Computed values

| Compound | Space group | System | Theory | Result |
|---|---|---|---|---|
| orthorhombic Pd5PtSi3 | Amm2, no. 38 | - | r2SCAN meta-GGA | volume 14.3 Å³/atom |
| W3Mo | C2/m | R-3m order | PET-OMAD-S (machine-learned potential) | volume 15.6 Å³/atom |
| orthorhombic LiAgO | Cmme, no. 67 | - | SevenNet-0 (machine-learned potential) | formation energy -0.88 eV/atom |
| hexagonal MoNbN2Br2 | P-6m2, no. 187 | - | DFT (PBEsol) | density of states within about 0.2 eV of the Fermi level 0.891 states/eV per atom |